Calculated properties

* orthorhombic MnTiO4 in Cmmm, +0.8% biaxial strain in the (100) plane: LDA largest atomic spin magnetic moment 2.478 Bohr magnetons, strain energy Es 2.114 meV atom⁻¹, mean in-plane stress σ∥ (positive = tensile) 4.885 GPa
* BaLaCr2O6 in Pmn21: r²SCAN largest atomic spin magnetic moment 2.440 Bohr magnetons
* rhombohedral BiMn2InO6 in R3: HSE06 largest atomic spin magnetic moment 4.245 Bohr magnetons
* spinel zinc thiochromite in Fd-3m: PBE0 largest atomic spin magnetic moment 2.838 Bohr magnetons
* orthorhombic Na4Ni2O5 in Fddd: PBE+U largest atomic spin magnetic moment 1.130 Bohr magnetons
* cubic MoOS in F-43m: PBEsol largest atomic spin magnetic moment 1.506 Bohr magnetons
* monoclinic MnHg2Te3 in Cm: HSEsol largest atomic spin magnetic moment 4.385 Bohr magnetons
* monoclinic Cr2PtP in C2: PBE largest atomic spin magnetic moment 1.920 Bohr magnetons
* Cs4CuCrF8 in I4/mcm: PBE+U largest atomic spin magnetic moment 3.670 Bohr magnetons
* Mn2SO4 in P2/c, on the lattice of Zn2SO4: PBE largest atomic spin magnetic moment 3.932 Bohr magnetons
* tetragonal NaCuVO4 in P4322: r²SCAN largest atomic spin magnetic moment 0.650 Bohr magnetons
* orthorhombic FeCoSi in Pnma: PBE largest atomic spin magnetic moment 1.930 Bohr magnetons